Simulation summary

When C12H10Br2 (C2/c) is calculated with r2SCAN+SOC, the valence spin splitting is 0.00 meV, the valence spin splitting coefficient α is 0.00 eV Å, the conduction spin splitting is 0.00 meV and the conduction spin splitting coefficient α is 0.00 eV Å.
When SrMo2O4(PO4)2 (P21/c) is calculated with r2SCAN+SOC, the valence spin splitting is 0.00 meV, the valence spin splitting coefficient α is 0.00 eV Å, the conduction spin splitting is 0.00 meV and the conduction spin splitting coefficient α is 0.00 eV Å.
When Cs2Cd3SiAs4 (C222) is calculated with r2SCAN+SOC, the valence spin splitting is 13 meV, the conduction spin splitting is 0.00 meV and the conduction spin splitting coefficient α is 0.08 eV Å.
We ran r2SCAN+SOC on Sr3Zr2O7 (I4/mmm) and found that its valence spin splitting is 0.00 meV, its valence spin splitting coefficient α is 0.00 eV Å, its conduction spin splitting is 0.00 meV and its conduction spin splitting coefficient α is 0.00 eV Å.
We ran r2SCAN+SOC on C8H8CuF6N4Sb (P-1) and found that its valence spin splitting is 0.00 meV, its valence spin splitting coefficient α is 0.00 eV Å, its conduction spin splitting is 0.00 meV and its conduction spin splitting coefficient α is 0.00 eV Å.
We ran r2SCAN+SOC on Ba2YInTe5 (Cmc21) and found that its valence spin splitting is 0.00 meV, its valence spin splitting coefficient α is 0.20 eV Å, its conduction spin splitting is 11 meV and its conduction spin splitting coefficient α is 0.58 eV Å.
We ran r2SCAN+SOC on In2GeIBrCl2 (I4mm) and found that its valence spin splitting is 0.00 meV, its valence spin splitting coefficient α is 0.07 eV Å and its conduction spin splitting is 0.00 meV.
When KAg2SbBr6 (R3) is calculated with r2SCAN+SOC, the valence spin splitting is 8 meV, the valence spin splitting coefficient α is 0.08 eV Å, the conduction spin splitting is 49 meV and the conduction spin splitting coefficient α is 0.45 eV Å.
We ran r2SCAN+SOC on BaPtWO6 (P312) and found that its valence spin splitting is 430 meV and its conduction spin splitting is 75 meV.
When C14H14CdN2O5S2 (C2/c) is calculated with r2SCAN+SOC, the valence spin splitting is 0.00 meV, the valence spin splitting coefficient α is 0.00 eV Å, the conduction spin splitting is 0.00 meV and the conduction spin splitting coefficient α is 0.00 eV Å.
When LaSnSbO6 (P312) is calculated with r2SCAN+SOC, the valence spin splitting is 17 meV and the conduction spin splitting is 0.00 meV.
We ran r2SCAN+SOC on wadeite-type Rb2SnSi3O9 and found that its valence spin splitting is 0.00 meV, its valence spin splitting coefficient α is 0.00 eV Å, its conduction spin splitting is 0.00 meV and its conduction spin splitting coefficient α is 0.00 eV Å.